| crystal | method | remark | result |
|---|---|---|---|
| lone Ag atom adsorbed on Cu(110) with both in-plane lattice constants expanded by 1.5% | RPBE | not checked against measurements | hopping diffusion barrier in the easiest direction 0.226 eV; hopping diffusion barrier in the second easiest direction 0.762 eV; barrier for exchange with a surface atom 0.428 eV |
| F adatom on Ag(110) | RPBE | the same calculation in r2SCAN+rVV10 missed its lab check on barriers | hopping diffusion barrier in the easiest direction 0.136 eV |
| P adatom on Nb(110) | DFT (PBEsol) | the same calculation in r2SCAN+rVV10 missed its lab check on barriers | hopping diffusion barrier in the easiest direction 0.650 eV |
| single H adatom on uncoated InP(110) | rev-vdW-DF2 | the same calculation in r2SCAN+rVV10 missed its lab check on barriers | hopping diffusion barrier in the easiest direction 1.285 eV; hopping diffusion barrier in the second easiest direction 1.315 eV |
| single Mo adatom on Al(111) with Pb in a quarter of its top layer | r²SCAN+rVV10 | not checked against measurements; the adatom is metastable, as it's lower once it enters or rearranges the surface; functionals disagree on its spin; the added element's arrangement is assumed | hopping diffusion barrier in the easiest direction 0.841 eV |
| lone Ag atom adsorbed on Ti(0001) with both in-plane lattice constants expanded by 3% | r²SCAN+rVV10 | not checked against measurements | hopping diffusion barrier in the easiest direction 0.057 eV |
| C adatom on Mo(100) | RPBE | the same calculation in r2SCAN+rVV10 missed its lab check on barriers; probably depends on the cell's size | hopping diffusion barrier in the easiest direction 1.720 eV; hopping diffusion barrier in the second easiest direction 1.735 eV |
| isolated Au adatom on Au(111) biaxially stretched by 3% | r²SCAN+rVV10 | not checked against measurements | hopping diffusion barrier in the easiest direction 0.174 eV |